Computed values

Q: What does RPBE give for a regular Si-N bond near the interface of Si2N2O on Si(001) (2.2 Å into the amorphous Si2N2O from interface 1, total charge 0, reaction: Si-N + HF → Si-F + H-N) (remark: one path at one site in one model; the bonds that change differ from those named; may include a change elsewhere in the stack; not checked against measurements)?
A: The E$_{IS}$ − E(site⁰) − E(HF, gas) is 1.48 eV and the FS energy referenced to the separated reactants, neutral site and gas-phase HF is -0.05 eV.

Task: estimate the r2SCAN result for a Zn atom (bonded to 4 O; 3.38 Å from the defect) at an O vacancy holding one H (charge +1; as H on metal; the missing O was bonded to 1 In and 3 Zn; nearest metals Zn at 1.9 Å, In at 1.9 Å, Zn at 2.1 Å, Zn at 2.6 Å and Zn at 3.3 Å) in amorphous oxide of In and Zn in the atomic ratio 1:1 (remark: such values missed their lab check; a learned potential made the glass).
Answer: nuclear quadrupole coupling constant C_Q of ⁶⁷Zn -9.6 MHz and EFG asymmetry parameter η 0.07